Computed values

Q: What does DFT (LDA) give for ordered BeS$_{0.5}$Se$_{0.5}$ (I$\bar{4}$2d)?
A: The lowest optical phonon at the zone centre (negative if imaginary) is 159.0 cm⁻¹.

Task: estimate the DFT-PBEsol result for LiNi2P2 (I4/mmm) (remark: without LO-TO splitting).
Answer: highest zone-center phonon 498 cm⁻¹

Task: estimate the mBEEF result for Ga$_{5}$NSb$_{4}$ (Cm) (remark: doubtful: it includes the strain energy of another functional's geometry).
Answer: formation energy -0.07 eV per atom

Task: estimate the DFT-HSE06 result for HfZnS$_{2}$O (Cc) (remark: doubtful).
Answer: electron effective mass 0.69 electron masses

Task: estimate the DFT-HSE06 result for strontium molybdate(IV) (SrMoO$_{3}$) (C2/m) (remark: doubtful).
Answer: formation energy -2.35 eV per atom
In experiments on SrMoO3 (Pm-3m), the formation enthalpy is -306 kcal/mol (298 K).

Q: What does WC give for CaPdRuSi2 (I-4m2)?
A: The density of states within about 0.2 eV of the Fermi level is 0.358 states/eV per atom.

Task: estimate the DFT-r2SCAN result for TiPtNiZn (I-4m2) (remark: doubtful: the average over energy may be far from the value at the Fermi level itself, and can even change the other way).
Answer: density of states within about 0.2 eV of the Fermi level 0.436 states/eV per atom

Task: estimate the r2SCAN+D3(BJ) result for PtZrS$_{4}$ (Cm).
Answer: density of states within about 0.2 eV of the Fermi level 0.290 states/eV per atom

Q: What does r2SCANh give for PbHgLi$_{2}$O$_{4}$ (I$\bar{4}$2m)?
A: The calculated band gap is 1.40 eV.

Task: estimate the DFT-HSE06 result for ZnMg$_{2}$O$_{3}$ (Cc) ((001) plane strained biaxially by -1.2%).
Answer: calculated smallest direct gap 4.249 eV

Task: estimate the r2SCAN+D3(BJ)-ATM+SOC result for AuAgBr$_{4}$ (C2/c).
Answer: formation energy -0.49 eV per atom

Q: What does optB88-vdW give for AlGaInBAsN$_{3}$ (P1)?
A: The electron effective mass is 0.23 electron masses.